{"compound": "Tl2MoI4Cl2", "space_group": "P-1", "method": "r2SCAN+U+rVV10", "energy above hull [meV/atom]": 67, "density [g/cm³]": 5.94, "formation energy with spin-orbit coupling [eV/atom]": -0.679}